First-principles data

## cubic rocksalt (B1) ZnO with lithium and gallium substituting 16.7% and 16.7% of the cations, respectively, 0 GPa, Zn32Li8Ga8O48 quasirandom supercell, single configuration
r2SCAN results
remark: not checked against measurements
lattice constant a: 4.225 Å

## GaN, layered hexagonal, buckling suppressed by constraint, In dopant on 8.33% of cation sites, film constrained in plane to the (0001) net of the wurtzite phase, equibiaxial strain -3%, alloy modeled by one Ga44In4N48 SQS
r2SCAN+rVV10 results
remark: not checked against measurements
lattice constant a: 3.111 Å
cell length c: 5.906 Å

## Ca/Zr co-doped SrTiO3 perovskite (6 Ca replacing Sr and 6 Zr replacing Ti per 8 f.u.), one special quasirandom structure, stress-free, space group P1, pseudo-cubic axes ordered a ≤ b ≤ c
r2SCAN+rVV10 results
remark: not checked against measurements
a: 3.971 Å
b-axis lattice constant: 3.976 Å
unit-cell dimension c: 4.005 Å
V_cell/Z: 63.23 Å³

## cubic zinc-blende ZnO with Ce substituted on 4.17% of the cation sites and 4.17% of the cation sites left vacant for charge compensation, 0 GPa, Zn44Ce2O48 quasirandom supercell, single configuration
r2SCAN results
remark: not checked against measurements
lattice constant a: 4.557 Å

## calcium and tin co-doped GaN, hexagonal BN-like polymorph with planarity enforced, 8.33% and 8.33% of cation sites respectively, 0 GPa, Ga40Ca4Sn4N48 quasirandom supercell, single configuration
LDA results
remark: not checked against measurements
lattice constant a: 3.373 Å
cell length c: 4.639 Å

## B3-type GaN with cation-site occupancies of 8.33% Li and 16.7% Zr, 0 GPa, Ga36Zr8Li4N48 quasirandom supercell, single configuration
LDA results
remark: not checked against measurements
lattice constant a: 4.542 Å

## layered hexagonal (held flat) GaN with Sr on 16.7% of the cation sites and Ge on 16.7% of the cation sites, stress-free, one quasi-random Ga32Sr8Ge8N48 cell
PBEsol results
remark: not checked against measurements
lattice constant a: 3.469 Å
cell length c: 4.829 Å

## magnesium and hafnium co-doped AlN, hexagonal BN-like polymorph with planarity enforced, 16.7% and 16.7% of cation sites respectively, film constrained in plane to the (0001) net of the wurtzite phase, equibiaxial strain +3%, alloy modeled by one Al32Mg8Hf8N48 SQS
r2SCAN results
remark: not checked against measurements
lattice constant a: 3.337 Å
cell length c: 4.384 Å

## perovskite SrZrO3 with 1 Sc for Zr and 1 Ta for Zr in 8 formula units, lowest arrangement found, stress-free, space group P-1, pseudocubic axes a ≤ b ≤ c
LDA results
remark: not checked against measurements
a: 4.032 Å
b-axis lattice constant: 4.039 Å
unit-cell dimension c: 4.041 Å
V_cell/Z: 65.80 Å³
mean interoctahedral B–X–B bond angle: 155.3 degrees
maximum deviation of the cell angles from 90°: 0.5 degrees

## cubic rocksalt (B1) ZnO with sodium and aluminum substituting 25% and 25% of the cations, respectively, 0 GPa, Zn24Na12Al12O48 quasirandom supercell, single configuration
LDA results
remark: not checked against measurements
lattice constant a: 4.208 Å

## tin disulfide [P-3m1], 1T stacking
optB88-vdW results
a: 3.710 Å
cell length c: 5.908 Å

## cubic rocksalt (B1) AlN with indium and yttrium substituting 16.7% and 16.7% of the cations, respectively, 0 GPa, Al32In8Y8N48 quasirandom supercell, single configuration
LDA results
remark: not checked against measurements
lattice constant a: 4.308 Å

## zinc blende GaN with Be on 12.5% of the cation sites and Si on 12.5% of the cation sites, stress-free, one quasi-random Ga36Be6Si6N48 cell
LDA results
remark: not checked against measurements
lattice constant a: 4.354 Å

## perovskite-type GdScO3, (111) film, -2% epitaxial strain, P21/c structure, pseudocubic cell with a ≤ b ≤ c
PBEsol results
remark: not checked against measurements
a: 3.866 Å
b-axis lattice constant: 3.947 Å
unit-cell dimension c: 3.947 Å
V_cell/Z: 60.14 Å³
mean interoctahedral B–X–B bond angle: 141.1 degrees
maximum deviation of the cell angles from 90°: 2.5 degrees

## periodic anatase TiO2/ZrO2 (001) heterostructure, 5 and 1 cation planes alternating, σ = 0, space group C2, ideal anatase-cell axes, a ≤ b
r2SCAN+rVV10 results
remark: not checked against measurements
a: 3.811 Å
b-axis lattice constant: 3.811 Å
unit-cell dimension c: 9.734 Å
V_cell/Z: 35.35 Å³
maximum deviation of the cell angles from 90°: 0.1 degrees

## zinc blende ZnS doped with 33.3% Mg on the cation sites, 0 GPa, Zn32Mg16S48 quasirandom supercell, single configuration
r2SCAN results
remark: not checked against measurements
lattice constant a: 5.481 Å